Calculated properties

When CaBi(BF4)F6 [P2_1/c] is calculated with DFT (r2SCAN), the energy above hull is 0.0 meV/atom, the cohesive energy is 4.38 eV/atom, the density is 4.13 g/cm³ and the formation energy with spin-orbit coupling is -2.855 eV/atom.